Computed values

Task: estimate the r2SCAN result for Cd$_{2}$Ge$_{2}$PBiAs$_{2}$ [C2, monoclinic] (remark: doubtful: it includes the strain energy of another functional's geometry).
Answer: ΔH$_{f}$ -0.06 eV per atom

Q: What does SG4 give for Bi$_{2}$InSe$_{4}$ [Pbam, orthorhombic]?
A: The ΔH$_{f}$ is -0.34 eV per atom.

Task: estimate the optPBE-vdW result for Mo6Ag [Fmmm] (remark: doubtful: it includes the strain energy of another functional's geometry).
Answer: ΔH$_{f}$ 0.14 eV per atom

Q: What does PBEsol give for Ca4PdPt3In2 [P1]?
A: The ΔH$_{f}$ is -0.83 eV per atom.

Task: estimate the r2SCAN result for CuCaP$_{2}$ [Cmcm, orthorhombic].
Answer: ΔH$_{f}$ -0.67 eV per atom

Task: estimate the PET-MAD-S 1.6 (machine-learned potential) result for MgTl2ZnF6 [P4/mmm].
Answer: ΔH$_{f}$ -2.74 eV per atom

Task: estimate the MACE-MPA-0 (machine-learned potential) result for ZnNi$_{2}$ScY [Imm2, orthorhombic].
Answer: ΔH$_{f}$ -0.46 eV per atom

Task: estimate the PBEsol result for Pt$_{2}$YGe [Pnma, orthorhombic].
Answer: ΔH$_{f}$ -1.05 eV per atom